Computed values

Formula, Case, Method, Remark, Core-level O 1s binding-energy shift (relative to its element's mean in the defect-free film) [eV]
a-InGaZnO₄ at a low density of 5.24 g/cm³, "O atom (neighbours Ga at 2.05 Å (which has 5 O), In at 2.16 Å (5 O), In at 2.21 Å (4 O), In at 2.23 Å (5 O); 2.44 Å from the defect) at an O vacancy (charge 0; the missing O was bonded to 2 In and 1 Ga; nearest metals In at 2.4 Å, In at 2.5 Å, Ga at 3.1 Å, Ga at 3.4 Å and In at 3.5 Å)", LAK ΔSCF on r2SCAN geometries, not checked against measurements; a learned potential made the glass, 0.47